Simulation summary

the reaction H2* → 2 H* on Mo(110) precovered with 1.7 (CH3)3CN per nm², 1.75 nm² cell by harmonic transition-state theory on rev-vdW-DF2 (remark: this method missed its lab check on clean surfaces' barriers) → log10 of the backward rate constant in s⁻¹ (300 °C, per site at unit coverages) 3.8, log10 of the reaction probability per collision from the gas (300 °C, if the layer doesn't block it) 0.0
the reaction SiI4* → SiI3* + I* on Ni/Si-terminated NiSi(111) by harmonic transition-state theory on RPBE//rev-vdW-DF2 (remark: the saddle is mainly another motion than the bond's breaking) → log10 of the backward rate constant in s⁻¹ (300 °C, per site at unit coverages) -2.3, log10 of the reaction probability per collision from the gas (300 °C) -8.2
Mo(NH)I$_{2}$* dissociation to MoNI$_{2}$* and H* on the Mo/N termination of β-Mo$_{2}$N(001) by harmonic transition-state theory on optB88-vdW//rev-vdW-DF2 (remark: the same calculation in rev-vdW-DF2 missed its lab check on barriers) → log10 of the backward rate constant in s⁻¹ (300 °C, per site at unit coverages) 1.7
surface reaction NH$_{3}$* + O* → NH$_{2}$* + OH* on the Si-terminated NiSi$_{2}$(111) surface by harmonic transition-state theory on RPBE//rev-vdW-DF2 (remark: no saddle, as the path falls straight to the products) → log10 of the backward rate constant in s⁻¹ (300 °C, per site at unit coverages) 3.3